First-principles data

Task: estimate the HSE06 on r2SCAN geometries result for Nb on Si's site at the Si core of the basal 90° Shockley partial in SiC (space group No. 186) (4H polytype, Burgers vector 1/3⟨1-100⟩, line along ⟨11-20⟩, glide plane (0001), core structure: glide set, with the double-period reconstruction, one defect per 12.3 Å of line) (remark: the same calculation in r2SCAN missed its lab check in Si).
Answer: binding energy to the dislocation (positive if they attract, charge +1) 1.00 eV, binding energy to the dislocation (positive if they attract, charge 0) 1.50 eV and binding energy to the dislocation (positive if they attract, charge -1) 1.68 eV

Q: What does r2SCAN give for Be on Si's site at the 90° Shockley partial in Si (space group Fd-3m) (Burgers vector 1/6⟨112⟩, line along ⟨110⟩, glide plane (111), core structure: glide set, with the double-period reconstruction, one defect per 15.4 Å of line) (remark: this method missed its lab check)?
A: The binding energy to the dislocation (positive if they attract, Fermi level 0.07 eV above the valence band) is 0.72 eV and the binding energy to the dislocation (positive if they attract, Fermi level 0.59 eV above the valence band) is 0.29 eV.